At the PET-MAD, on structures that it relaxed and DFT didn't level, the Ti7SnO16(021) surface (P21/m, monoclinic) (remark: on (021), O next to Sn, H to O) shows a MLIP energy of adjacent coadsorbed H2O fragments (MLIP-relaxed structures) of -0.82 eV. According to r²SCAN, LiIrPd3Zn3 (R-3m) has a shear modulus of elasticity of 68 GPa and an E-modulus of 179 GPa. According to r2SCAN+rVV10, the (100) surface of Cu3Al (Pmmn) has an E_vac − EF of 4.95 eV. According to r2SCAN+U, Ba4Mn4CrO3(PO4)(P2O7)3 (P1, triclinic) has a V/N of 13.4 Å³ per atom. According to PBEsol, Zr32BC24N7 (P4/mmm, tetragonal) has a computed electronic band gap of 0.00 eV. At the r²SCAN level, the (0001) surface of AgHfTi2Se6 (P-31m) shows a surface energy of 0.27 J/m². According to r²SCAN, silicon carbide (SiC) (P-3m1, trigonal) has a ρ of 3.17 g cm⁻³, an E_compound − E_competing phases of 103 meV per atom and a cohesive energy of the solid of 6.34 eV atom⁻¹. When SiC (6H, P63mc) is measured, the density is 3.21 g/cm³ (calculated from cell, X-ray). When SiC (β (cubic), F-43m) is measured, the cohesive energy is 6.34 eV per atom. At the r2SCAN+rVV10 level, Cs2ThO3 (C2/m) shows a ρ of 6.87 g cm⁻³, an E_compound − E_competing phases of -5 meV per atom and a cohesive energy of the solid of 5.50 eV atom⁻¹. When Cs2ThO3 (cubic) is measured, the density is 6.349 g/cm³ (theoretical (X-ray) density).